Within DD-PBE0 on HSE06 geometries, silver incorporated on the silicon sublattice (Ag(Si)) in 4H-silicon carbide in #186 (4H polytype, charge -1, spin 1, on the hexagonal site of Si, about C3v symmetry, nucleus: C with 3 Si at 1.83 to 1.84 Å and 1 Ag at 2.14 Å, with the most spin, mean of 3 alike) is found to have a ¹³C Fermi contact term a of 19.5 MHz, an axial component b of the carbon-13 hyperfine tensor (A∥ = a + 2b) of 16.5 MHz and a site spin magnetisation (Voronoi-cell integration) of 0.362 electrons.

Within r²SCAN on HSE06 geometries, the magnesium–arsenic complex (Mg(C)–As(C)) in cubic C (carbon) in #227 (charge 0, spin 1/2, about C3v symmetry, nucleus: C with 3 C at 1.52 to 1.53 Å and 1 As at 1.83 Å, 1.83 Å from the atom with the most spin, mean of 3 alike) (remark: in a test radical the isotropic part was over 25% off the all-electron value) is found to have a ¹³C Fermi contact term a of 11.0 MHz and an axial component b of the carbon-13 hyperfine tensor (A∥ = a + 2b) of 2.68 MHz.